Calculated properties

Task: estimate the DFT-r2SCAN result for Al4 Ni1 Rh3 in P4/mmm.
Answer: g(E_F) 0.38 per eV per atom